formula	case	theory	remark	ΔZPE of co-adsorption of both reactants, pre-reaction [eV]
amorphous SiO2 with 4.1 OH per nm²	etch step (*O)3Si(OH) + HCl(g) + H2O(g) → (*O)3SiCl + H2O(g) + H2O(g) (HCl replacing OH, with H2O as the proton's relay), at a site where one Si atom starts bonded to O at 1.59, O at 1.61, O at 1.64, O at 1.65 Å, 1.45 nm² cell	r2SCAN+rVV10	a proton is already shared or passed in the adsorbed state; one patch of a glass that a learned potential made; one site of one small amorphous model; the surface is metastable, as it has a lower form	0.14